{"compound": "GaPrBa2S5", "space_group": "Fmmm", "method": "HSE06", "remark": "4f levels left out", "calculated minimum vertical gap between the valence and conduction bands [eV]": 2.49, "calculated E_g^SOC [eV]": 2.48}
{"compound": "HgCu2SiSeS3(010)", "space_group": "Pmn21", "system": "against: water", "method": "band alignment (HSE06, as a correction to r2SCAN+rVV10)", "HSE06 driving force for photocatalytic H₂ evolution at pH 7 [eV]": -0.19, "OER driving force of photogenerated holes at pH 7 from HSE06 [eV]": 0.47, "HSE06 limiting driving force for water splitting at pH 7 on the most stable surface [eV]": -0.19}
{"compound": "NiWP2", "space_group": "P63/mmc", "method": "r2SCAN", "K_0 [GPa]": 205}
{"compound": "CuPdGe24Si32P6", "space_group": "P1", "method": "r2SCAN", "remark": "the magnetic order is undecided", "largest local moment [μ_B]": 0.10, "saturation magnetisation μ_0M_s [T]": 0.01}
{"compound": "W8Ti8AuTl7O40F8", "space_group": "Cm", "system": "without spin polarization", "method": "r2SCANh", "mass density [g cm⁻³]": 6.55}
{"compound": "alpha-diniobium carbide(011)", "space_group": "Pnma", "method": "r2SCAN", "work function φ [eV]": 3.81}
{"compound": "VTaN", "space_group": "P4/nmm", "method": "r2SCAN", "magnetic moment per atom [μB per atom]": 0.00}
{"compound": "InZnAgTe3", "space_group": "C2221", "method": "HSE06", "calculated band gap [eV]": 1.27}